formula & case & method & remark & result \\
\hline
RuH(PF$_2$)(PF$_3$)$_2$(a) → RuH(PF$_3$)$_2$(a) + PF$_2$(a) on the ruthenium (0001) surface & - & harmonic transition-state theory on optB88-vdW//rev-vdW-DF2 & the same calculation in rev-vdW-DF2 missed its lab check on barriers; the saddle has no imaginary mode on a rigid slab; an earlier saddle may be higher & log10 of the forward rate constant in s⁻¹ (200 °C) 5.5; log10 of the forward rate constant in s⁻¹ (300 °C) 6.8; log10 of the forward rate constant in s⁻¹ (400 °C) 7.8 \\
the reaction CH3C(C)CH3* + O* → CH3C(C)CH2* + OH* on Mo(110) & - & harmonic transition-state theory on rev-vdW-DF2 & this method missed its lab check on barriers & log10 of the forward rate constant in s⁻¹ (200 °C, per site at unit coverages) 0.7; log10 of the forward rate constant in s⁻¹ (300 °C, per site at unit coverages) 2.8; log10 of the forward rate constant in s⁻¹ (400 °C, per site at unit coverages) 4.3; log10 of the backward rate constant in s⁻¹ (300 °C, per site at unit coverages) 7.1 \\
reaction Ir(chd)* + O* → Ir(cyclo[CH2CHCHCHCHCH])* + OH* on Ir(211) & chd: 1,3-cyclohexadiene & harmonic transition-state theory on RPBE//rev-vdW-DF2 & - & log10 of the forward rate constant in s⁻¹ (200 °C, per site at unit coverages) 1.2; log10 of the forward rate constant in s⁻¹ (300 °C, per site at unit coverages) 3.4; log10 of the forward rate constant in s⁻¹ (400 °C, per site at unit coverages) 4.9; log10 of the backward rate constant in s⁻¹ (300 °C, per site at unit coverages) 1.5 \\
surface step RhCl(CO)$_2$* + O* → RhCl(CO)* + CO$_2$* on an Rh(111) slab carrying 6.0 preadsorbed O atoms per nm² & 1.01 nm² of surface per periodic cell & harmonic transition-state theory on rev-vdW-DF2 & this method missed its lab check on clean surfaces' barriers; the layer rearranges into a higher form than its reference, and a lower one may exist; the barrier may be too low, as DFT didn't follow the whole path; may be too fast, as any rise to the separated fragments isn't counted & log10 of the forward rate constant in s⁻¹ (200 °C, per site at unit coverages) -0.5; log10 of the forward rate constant in s⁻¹ (300 °C, per site at unit coverages) 1.9; log10 of the forward rate constant in s⁻¹ (400 °C, per site at unit coverages) 3.5 \\
H-transfer step from adsorbed CH$_3$C(O)NCH$_2$ to the Ni(111) surface, CH$_3$C(O)NCH$_2$* → CH$_3$C(O)NCH* + H* & - & harmonic transition-state theory on optB88-vdW//rev-vdW-DF2 & the same calculation in rev-vdW-DF2 missed its lab check on barriers & log10 of the forward rate constant in s⁻¹ (200 °C) 6.1; log10 of the forward rate constant in s⁻¹ (300 °C) 7.4; log10 of the forward rate constant in s⁻¹ (400 °C) 8.3; log10 of the backward rate constant in s⁻¹ (300 °C, per site at unit coverages) 7.5; log10 of the reaction probability per collision from the gas (300 °C) 0.0 \\
the reaction CH3C(CH2)CH2* → CH3C(CH)CH2* + H* on Si-terminated Mo3Si(110) & - & harmonic transition-state theory on r2SCAN+rVV10//rev-vdW-DF2 & the same calculation in rev-vdW-DF2 missed its lab check on barriers & log10 of the forward rate constant in s⁻¹ (200 °C) 4.0; log10 of the forward rate constant in s⁻¹ (300 °C) 5.4; log10 of the forward rate constant in s⁻¹ (400 °C) 6.4; log10 of the backward rate constant in s⁻¹ (300 °C, per site at unit coverages) 6.6 \\
MoOCl* → MoCl* + O* on the Mo/N-terminated β-Mo$_2$N(001) surface & - & harmonic transition-state theory on r2SCAN+rVV10//rev-vdW-DF2 & the same calculation in rev-vdW-DF2 missed its lab check on barriers & log10 of the forward rate constant in s⁻¹ (200 °C) -5.6; log10 of the forward rate constant in s⁻¹ (300 °C) -2.3; log10 of the forward rate constant in s⁻¹ (400 °C) 0.0; log10 of the backward rate constant in s⁻¹ (300 °C, per site at unit coverages) 8.6 \\
Al(C$_2$H$_5$)* → Al* + C$_2$H$_5$* on the Al/Co-terminated CoAl(110) surface & - & harmonic transition-state theory on optB88-vdW//rev-vdW-DF2 & the same calculation in rev-vdW-DF2 missed its lab check on barriers & log10 of the forward rate constant in s⁻¹ (200 °C) -1.9; log10 of the forward rate constant in s⁻¹ (300 °C) 0.5; log10 of the forward rate constant in s⁻¹ (400 °C) 2.2; log10 of the backward rate constant in s⁻¹ (300 °C, per site at unit coverages) 7.1 \\